Simulation summary

DFT (HSE06) run on Ti2O3 (titanium oxide) (Immm), start: HSE06 finished: band gap of the HSE06 run from which G0W0 starts = 1.58 eV
DFT (HSE06) run on SrCe2O4 (strontium cerium oxide) (R-3m), start: HSE06 finished: band gap of the HSE06 run from which G0W0 starts = 2.54 eV